First-principles data

DFT (r2SCAN) gives Y segregated at the Σ9 (114)[1-10] symmetric tilt grain boundary in bcc Mo (lowest-energy site, one solute atom per 0.84 nm²) a distance from the Y solute to the nearest Mo atom of 2.88 Å, a Q_Bader(Y solute) of 1.53 e, a Hirshfeld spin moment of the Y solute of 0.00 μ_B and a Voronoi volume VV of solute Y of 20.9 Å³.